Computed values

Within mBEEF, TaIr in P4/mmm is found to have a N(E) within ~0.4 eV of EF of 0.726 states/eV per atom.

Ga₄PBi₃ in P-43m, #215 was studied in HSE06, where its calculated band-gap energy equals 0.00 eV.

Ce substituting for Th in Rb₂CaThSe₄ in P2/m, #10 (1 in 4) was studied in SevenNet-0 (machine-learned potential), where its substitution energy equals 0.50 eV.

Hg substituting for Cd (site 1 of 2) in MgCdTe₂ in P1, #1 (1 in 8) was studied in M06, where its calculated widest gap in the density of states around EF equals 2.665 eV and its calculated E_LUMO − E_HOMO equals 2.665 eV.